r2SCAN+rVV10 run on Y-substituted m-phase Hf₀.₅Zr₀.₅O₂ (P21/c) with an Y cation fraction of 6.25% and a compensating O-vacancy fraction of 1.56%, clamped to the polar phase's (001) plane at 0% biaxial strain, in its own lowest orientation, one quasi-random Hf15Zr15Y2O63 cell finished: average Bader charge per Y atom = 2.24 e, average Bader charge per Hf atom = 2.72 e, average Bader charge per Zr atom = 2.68 e, average Bader charge per O atom = -1.35 e